Computed values

Calculations on the reaction O-H* + TiCl4 → O-TiCl3* + HCl (first ligand exchange) on OH-terminated amorphous Al$_{2}$O$_{3}$ (7.2 OH/nm²) (surface supercell of 1.11 nm²) with r²SCAN+rVV10 (remark: one patch of a glass that a learned potential made; other bonds change too) yield a Bader charge of the reacting O atom at the transition state of -1.32 e, a Bader charge of the reacting H atom at the transition state of 0.57 e, a Bader charge of the reacting Ti atom at the transition state of 2.11 e and a Bader charge of the reacting Cl atom at the transition state of -0.69 e. Calculations on Ru substituting for Sc at the Σ3 (112)[1-10] symmetric tilt grain boundary in L12 Al3Sc (1.22 solute atoms per nm²) with PBEsol + Landauer transport (remark: the same calculation in r2SCAN missed its lab check on pure metals' clean boundaries; may not be converged) yield a specific resistance added to the clean boundary's of 0.25 fΩ m², a specific resistance of 1.99 fΩ m², a mean electron reflection probability of 52.9 % and a Landauer conductance per area of 0.2660 ×10¹⁵ S/m². Calculations on a pair made of a silicon dopant on a hafnium site and a scandium dopant on a hafnium site (Si$_{Hf}$–Sc$_{Hf}$) in m-hafnium dioxide (charge -1, atom: Sc with 7 O at 2.03 to 2.28 Å, part of the defect) with HSE06 ΔSCF on r²SCAN geometries (remark: such values missed their lab check, which had only other elements) yield a core-level Sc 2p binding-energy shift (relative to Sc on Hf's site at charge -1) of 0.31 eV. With ωB97X-D3(BJ), we obtain for the transition state of the gas-phase protolysis Ni(CH2CHCH2)Cp + HN(CH3)2 → Ni(N(CH3)2)Cp + CH3CHCH2 (via the spin-triplet route) a H-C distance (forming bond) of 1.32 Å and a H-C Mayer bond order (forming bond) of 0.67. With r²SCAN+rVV10, we obtain for a shorted capacitor of wurtzite Al0.67Sc0.33N (0001) between Pt(111) electrodes (8 cation planes thick, ordered alloy with zigzag chains of the rarer cation, fcc Pt strained to fit the film, abrupt single-domain model, with Sc in place of all the outermost cations at its top interface, polarized away from the top interface, planes counted from the interface that the polarization points away from) (remark: not checked against measurements) an out-of-plane polar cation-anion offset in cation plane 7 of 0.49 Å and an out-of-plane polar cation-anion offset in cation plane 8 of 0.55 Å. With r²SCAN+rVV10, we obtain for a gain peak (mostly the C-O stretch of CO bonded to Mo; the 4th highest in wavenumber of 4 such) in the infrared difference spectrum (after less before, reacting groups only, field normal to the surface, 20 cm-1 line width) of the step Mo(CO)6 → Mo(CO)5* + CO on α-cristobalite SiO$_{2}$(101) surface with 4.9 single silanol groups per nm² (simulation cell of 1.6 nm²) (remark: such values missed their lab check in r2SCAN+rVV10; the product may have lower forms) a harmonic wavenumber of 1974 cm-1. With r²SCAN on r²SCAN+rVV10 geometries, we obtain for the adsorbed product of the step OH* + H2S → SH* + H2O on hydroxylated β-Ga2O3(010), with 5.8 terminal OH and 5.8 bridging OH per nm² (coverage 0.73 per nm²) (remark: the product may have lower forms) a shift of the vacuum level by the adsorbate (relative to the adsorbate-free surface) of 0.14 eV. With DD-PBE0 on HSE06 geometries, we obtain for S on C's site next to interstitial C in C (space group Fd-3m) (charge +1, spin 1/2, about C1 symmetry, nucleus: C with 4 C at 1.51 to 1.56 Å, 2.26 Å from the atom with the most spin) an isotropic ¹³C hyperfine coupling a of 37.9 MHz, an axial ¹³C hyperfine coupling b (A∥ = a + 2b) of 3.65 MHz and a net spin on the atom (in its Voronoi cell) of 0.032 electrons. With HSE06-D3(BJ)//r²SCAN+rVV10, we obtain for the etch step (*Ge)(*Si)(*SiCl)GeCl + H(g) → (*Ge)(*Si)GeHCl + *SiCl• (H• breaking the Ge-Si dimer bond, from the Ge side) on chlorine-passivated Si$_{0.5}$Ge$_{0.5}$(100)-2×1 surface with a single Cl bonded to every dimer atom (at a site with one Ge that starts bonded to Cl at 2.16, Si at 2.41, Si at 2.47 and Ge at 2.44 Å, whose 2.47 Å bond breaks, 1.22 nm² cell) (remark: not checked against measurements; one random arrangement of the alloy) a reaction energy (from the separated reactants to the product) of -1.18 eV. Calculations on P-core undissociated 60° dislocation with Ni on the In site, in indium(III) phosphide (InP) (space group F$\bar{4}$3m) (Burgers vector 1/2⟨110⟩, line along ⟨110⟩, glide plane (111), core structure: glide set, with a 5/7 ring and a single period, one defect per 16.7 Å of line) with DFT-r2SCAN (remark: not checked against measurements; includes the potential of a charged line, which depends on the cell) yield a transition level above the bulk valence band (+1/0, at the core) of 0.84 eV. Calculations on Nb on Ga's site in wurtzite GaN (space group P63mc) (charge +1, spin 1/2, about C1 symmetry, nucleus: Ga with 4 N at 1.93 to 1.97 Å, 3.18 Å from the atom with the most spin) with DFT-HSE06 yield a quadrupole coupling eQVzz/h of ⁶⁹Ga of 13.4 MHz, a field-gradient asymmetry η of 0.75, a net spin on the atom (in its Voronoi cell) of 0.009 electrons, a net s spin on the atom (in its PAW sphere) of 0.005 electrons, a net p spin on the atom (in its PAW sphere) of 0.005 electrons and a net d spin on the atom (in its PAW sphere) of 0.001 electrons. With LC-ωPBE-D3(BJ)/SMD//B3LYP-D4, we obtain for the aqueous cleavage of the Si-As bond of SiH2(OH)-AsH2 (a cluster model of arsenic-doped silicon) by OH⁻ with N(CH3)4⁺ (associative route in 1 M pre-associated etchant with 3 extra explicit solvent waters) (remark: this method missed its lab check) a Gibbs energy of the reactant complex relative to the separated reactants (25 °C) of -21.8 kJ/mol, a Gibbs energy of the first transition state relative to the separated reactants (Si-O forms and H transfer, 25 °C) of 38.6 kJ/mol, a Gibbs energy of the first intermediate relative to the separated reactants (adduct, 25 °C) of -1.2 kJ/mol, a Gibbs energy of the second intermediate relative to the separated reactants (with the bond broken and a new group on the center, 25 °C) of -35.7 kJ/mol, a Gibbs energy of the third transition state relative to the separated reactants (H transfer, 25 °C) of -25.1 kJ/mol and a Gibbs energy of the product complex relative to the separated reactants (25 °C) of -70.7 kJ/mol. Calculations on the band of the antisymmetric C-H stretch of CH3 bonded to C (2 modes per cell) at the reacting site before the step Et* → CH2=CH2* + H* (earlier: Et is adsorbed alone) on adsorbate-free Ru(0001) (simulation cell of 1.0 nm²) with rev-vdW-DF2 (remark: such values missed their lab check in r2SCAN+rVV10) yield a harmonic wavenumber (intensity-weighted mean) of 2989 cm-1. Calculations on an In$_{2}$SSe bilayer of GaSe-type layers in AbbA BaaB stacking, the lower layer Se-In-In-S and the upper S-In-In-Se from the bottom (anion positions in capital letters, lowest atomic plane first) with HSE06 on r²SCAN+rVV10 geometries (remark: not checked against measurements) yield a calculated band gap of 2.12 eV. With HSE06 on r²SCAN geometries, we obtain for interstitial Ge at the perfect screw dislocation in Si (space group Fd-3m) (Burgers vector 1/2⟨110⟩, line along ⟨110⟩, core structure: glide set, reconstructed with a double period, one defect per 15.4 Å of line) (remark: the same calculation in r2SCAN missed its lab check) a binding energy to the dislocation (positive if they attract, Fermi level at mid-gap, charge 0 at the core and +2 in the bulk) of 2.72 eV, a binding energy to the dislocation (positive if they attract, charge 0) of 2.82 eV and a binding energy to the dislocation (positive if they attract, charge -1) of 3.17 eV. Calculations on the reaction Si3H8* + Cl* → SiH3SiH2SiH2* + HCl* on Si-terminated MnP-type RhSi(011) (axes b < a < c) precovered with 7.6 Cl per nm² (A = 1.58 nm²) with harmonic transition-state theory on rev-vdW-DF2 (remark: this method missed its lab check on clean surfaces' barriers; an adsorbed state may be short-lived; the layer rearranges into a higher form than its reference, and a lower one may exist; may be too fast, as any rise to the separated fragments isn't counted) yield a log10 of the forward rate constant in s⁻¹ (200 °C, per site at unit coverages) of 0.8, a log10 of the forward rate constant in s⁻¹ (300 °C, per site at unit coverages) of 2.5 and a log10 of the forward rate constant in s⁻¹ (400 °C, per site at unit coverages) of 3.7. With HSE06 on r²SCAN geometries, we obtain for an O atom (bonded to 2 Ga and 1 Zn; 2.76 Å from the defect) at an O vacancy holding one H (charge -1; as H on metal; the missing O was bonded to 1 Ga and 2 Zn; nearest metals Zn at 1.6 Å, Ga at 1.7 Å, Zn at 2.1 Å, Zn at 3.2 Å and Ga at 3.3 Å) in amorphous oxide with a metal composition of In:Ga:Zn = 1:1:2 (remark: such values missed their lab check; a learned potential made the glass; it may ionize in a larger cell; metals trap two of the electrons, and in HSE06 such forms are almost never as stable as charge +1) a quadrupole coupling C_Q of ¹⁷O of 4.38 MHz. Calculations on diffusion of the interstitial B along the (103)[010] symmetric tilt grain boundary in C11b WSi2 with RPBE (remark: not checked against measurements) yield a migration barrier (along [010]) of 2.72 eV, a migration barrier (along [-301]) of 3.00 eV, a migration barrier in the easiest direction minus the bulk's of 1.33 eV and a migration barrier in the easiest direction minus the bulk's, plus the segregation energy of -0.29 eV. With RPBE on r²SCAN+rVV10 geometries, we obtain for the short-circuited W(110)/Pca2_1-ZrO$_{2}$(001)/W(110) heterostructure (8 cation planes thick, bcc W strained to fit the film, abrupt single-domain model, polarization counted from cubic fluorite, with 1/2 O removed for each outermost cation at its top interface) (remark: not checked against measurements) a difference between the polarities in the two interfaces' mean electron barrier (polarized up minus down) of -0.19 eV and an energy difference between the polarities (polarized up minus down) of 0.22 J/m². Calculations on a surface O atom (bonded to H and Zn, and to Zn of the adsorbate; donating an H bond to O; 0.6 Å above the adsorbate-free surface's top heavy atom) beside intact adsorbed ZnEt2 on hydroxylated wurtzite ZnO(0001), with 5.6 bridging OH per nm² (coverage 0.92 per nm²) with r²SCAN on r²SCAN+rVV10 geometries (remark: the slab has an unscreened polarization field; at best metastable, as a reacted form is lower; a bond of the surface opens) yield a Bader charge of O (ground state) of -1.30 e and a Bader charge of O (with the core hole, counting its charge) of -0.82 e. With DFT-HSE06, we obtain for a pair made of a magnesium dopant on a boron site and a carbon dopant on a nitrogen site (Mg$_{B}$–C$_{N}$) in h-boron nitride (space group P6$_{3}$/mmc) (at the measured lattice, charge +1, spin 1/2, about Cs symmetry, nucleus: N with 3 B at 1.44 to 1.45 Å, 2.45 Å from the atom with the most spin, mean of 2 alike, the higher in isotropic coupling's size of 2 such) a net p spin on the atom (in its PAW sphere) of 0.025 electrons. With DFT-r2SCAN, we obtain for an O atom (bonded to 2 In and 1 Ga; to 2 In and 2 Ga without the defect; 2.63 Å from the defect) at an O vacancy (charge +2; the missing O was bonded to 3 Ga; nearest metals Ga at 1.6 Å, Ga at 2.0 Å, Ga at 2.1 Å, In at 2.9 Å and Ga at 3.6 Å) in amorphous InGaO_x (In/Ga = 1/5) (remark: such values missed their lab check; a learned potential made the glass) a quadrupole coupling C_Q of ¹⁷O of 3.40 MHz and a field-gradient asymmetry η of 0.39. With harmonic transition-state theory on r²SCAN+rVV10//rev-vdW-DF2, we obtain for the reaction Ni(iPr-dad)2* → Ni(CH3CH(CH3)NCHCHNC(CH3)CH3)(iPr-dad)* + H* on Al/Ni-terminated NiAl(110) precovered with 1.8 CH3CH(CH2)CH3 per nm² (1.64 nm² cell, iPr-dad: 1,4-diisopropyl-1,4-diazabutadiene) (remark: the same calculation in rev-vdW-DF2 missed its lab check on clean surfaces' barriers; any barrier to entering the layer is left out; may be too fast, as any rise to the separated fragments isn't counted) a log10 of the reaction probability per collision from the gas (300 °C, if the layer doesn't block it) of -2.3. Calculations on AlTi$_{2}$N (space group P6$_{3}$/mmc) (MAX phase, [10$\bar{1}$0] uniaxial tension, transverse stresses relaxed) with DFT-r2SCAN yield a transverse strain (along [-12-10], at 1% tensile strain) of -0.1 %, a transverse strain (along [-12-10], at 2.5% tensile strain) of -0.3 %, a transverse strain (along [-12-10], at 5% tensile strain) of -0.6 %, a transverse strain (along [-12-10], at 7.5% tensile strain) of -0.9 %, a transverse strain (along [-12-10], at 10% tensile strain) of -1.1 % and a transverse strain (along [-12-10], at 12.5% tensile strain) of -1.3 %. Calculations on the reaction Co(tmeda)* → Co(CH3N(CH3)CH2CHN(CH3)CH3)* + H* on Co/Si-terminated CoSi2(110) (tmeda: tetramethylethylenediamine) with harmonic transition-state theory on RPBE//rev-vdW-DF2 yield a log10 of the forward rate constant in s⁻¹ (200 °C) of 8.4, a log10 of the forward rate constant in s⁻¹ (300 °C) of 9.4, a log10 of the forward rate constant in s⁻¹ (400 °C) of 10.1 and a log10 of the backward rate constant in s⁻¹ (300 °C, per site at unit coverages) of 7.4. Calculations on the product complex of the gas-phase protolysis Mo((CH3)3CN)2(N(CH3)2)2 + HCOOH → Mo((CH3)3CN)2(N(CH3)2)(HCOO) + HN(CH3)2 (singlet state) with ωB97X-D3(BJ) yield an entropy at 298 K and 1 bar relative to the separated reactants of -207.3 J/(mol K) and a total Hirshfeld charge on the first reactant's atoms of 0.27 e. Calculations on a free-standing wurtzite (P6_3mc) GaN(0001) slab with 7 cation layers (2×2 lateral cell, 3 adsorbed OH⁻ on the positive polar face and 3 H⁺ on the negative one, 1 Sc on Ga sites per 35 Å² in the first cation layer of the negative face) with PBEsol on r²SCAN+rVV10 geometries (remark: not checked against measurements; sensitive to the arrangement of H) yield a change on doping in the vacuum-level step (polarization's positive face minus polarization's negative face) of -0.06 eV. With LAK on r²SCAN geometries, we obtain for a Ga atom (with a share of the trapped electrons; neighbours O at 1.89, 1.94 and 2.01 Å; nearest metal Zn at 2.47 Å; 1.8 Å from the defect) at an O vacancy holding one H (charge -1; as H on metal; the missing O was bonded to 1 In, 1 Ga and 1 Zn; nearest metals Zn at 1.5 Å, Ga at 1.8 Å, In at 2.0 Å, Ga at 2.7 Å and Zn at 3.5 Å) in amorphous oxide with a metal composition of In:Ga:Zn = 2:1:1 (remark: such values missed their lab check; a learned potential made the glass; the structure isn't a minimum in HSE06; it may ionize in a larger cell; metals trap two of the electrons, and in HSE06 such forms are almost never as stable as charge +1) a quadrupole coupling C_Q of ⁷¹Ga of -26.6 MHz and a field-gradient asymmetry η of 0.31. Calculations on the reaction Rh(hfac)(CO)2* → Rh(CO)2* + hfac* on Rh(111) precovered with 0.6 hfac per nm² (1.57 nm² cell, hfac: hexafluoroacetylacetonate) with harmonic transition-state theory on r²SCAN+rVV10//rev-vdW-DF2 (remark: the same calculation in rev-vdW-DF2 missed its lab check on clean surfaces' barriers; the saddle is mainly another motion than the bond's breaking; the slab's lower magnetic state isn't used; may be too fast, as any rise to the separated fragments isn't counted) yield a log10 of the forward rate constant in s⁻¹ (200 °C) of 5.1, a log10 of the forward rate constant in s⁻¹ (300 °C) of 6.5, a log10 of the forward rate constant in s⁻¹ (400 °C) of 7.5 and a log10 of the reaction probability per collision from the gas (300 °C, if the layer doesn't block it) of 0.0. With r²SCAN-D4//ωB97X-D3(BJ), we obtain for an intermediate of the gas-phase silylation Ir(acac)(CO)2 + Si2Cl6 → Ir(SiCl3)(CO)2 + SiCl3OC(CH3)(CHC(CH3)(O)) (singlet, whose only reacting bonds are the old Ir-O and the new Ir-Si, off the path; acac: acetylacetonate) (remark: not checked against measurements) an enthalpy at 298 K relative to the separated reactants of -98.3 kJ/mol. With rev-vdW-DF2//r²SCAN+rVV10, we obtain for the etch step *SnF + HF(g) → *SnF-F + H (on 1 O) (HF splitting its H-F bond; once the site has reacted with 1 HF) on adsorbate-free rutile SnO$_{2}$(110) (in-plane cell area of 1.29 nm²) (remark: not checked against measurements; a barrierless path may exist; a higher saddle may lie on the way; sensitive to the slab's thickness) an activation barrier (from the adsorbed state) of 0.77 eV, a transition-state energy (relative to the separated reactants) of -0.23 eV and a reverse barrier of 0.21 eV. With LAK on r²SCAN geometries, we obtain for an O atom (bonded to 1 In, 1 Ga and 1 Zn; 2.68 Å from the defect) at interstitial H (charge +1; as a hydroxyl; nearest metals Zn at 2.5 Å, Ga at 2.5 Å, Zn at 2.5 Å, In at 2.7 Å and In at 2.7 Å) in amorphous oxide with a metal composition of In:Ga:Zn = 2:1:2 (remark: such values missed their lab check; a learned potential made the glass; includes a lasting rearrangement of the glass) a quadrupole coupling C_Q of ¹⁷O of 3.93 MHz.